Computed values

At the r²SCAN+rVV10 level, ordered Rb0.8Li0.2I [R-3m, rhombohedral] shows an E(VB) − E(VB−1) of 0.06 eV.

At the r2SCAN level, Sn2Na2Ge2O7 [P-3, trigonal] shows an E(VB) − E(VB−1) of 2.08 eV.